Task: estimate the revTPSS result for K2 Se4 Tl1 V1 (100) (I$\bar{4}$2m) (film thickness 7.8 Å).
Answer: theoretical band gap 1.6 eV